DFT results

methylated amorphous SiO2 (a model of SiOCH), with 2.8 Si-CH3 and 1.4 OH per nm², carrying the product of O-H* + Ru(acac)2(CO)2 → O-Ru(acac)(CO)2* + Hacac, reaction Ru(acac)(CO)2* + H2 → RuH(CO)2* + Hacac, 1.45 nm² cell, gas at 10 Pa by transition-state theory on optB88-vdW//r2SCAN+rVV10 (remark: not checked against measurements; one patch of a glass that a learned potential made; the slab may have a lower form) → Arrhenius Ea of the reaction from the adsorbed state at 250 °C 0.80 eV, log k (base 10, k in s⁻¹) for the surface reaction from the adsorbed state at 250 °C 5.0, log10 of the backward rate constant (s⁻¹) at 250 °C 3.1, kB T² d ln k_des/dT for the gaseous product at 250 °C 1.45 eV, log10 of the rate coefficient for desorption of the gaseous product in s⁻¹ at 250 °C 4.1, base-10 logarithm of the reactive sticking coefficient, 250 °C -8.2
pristine Cu(111), reaction [C7H8N]* + HfCl4 → Cl* + [C7H8N]HfCl3 at a full inhibitor layer of p-toluidine (bound by toluidine → C7H8N* + ½ H2; 4.0 per nm²), less one molecule per cell,, lateral cell area 1.48 nm², under 10 Pa of gas by transition-state theory on r2SCAN+rVV10 (remark: not checked against measurements; from a constrained structure, not a true saddle; the products lie above the transition state; the top may be a constrained point on the way into the layer; with estimated vibrations) → Arrhenius Ea of the reaction from the adsorbed state at 250 °C 0.46 eV, log10(A / s⁻¹) for the reaction from the adsorbed state at 250 °C 13.1, log k (base 10, k in s⁻¹) for the surface reaction from the adsorbed state at 250 °C 8.7, base-10 logarithm of the reactive sticking coefficient, 250 °C -3.6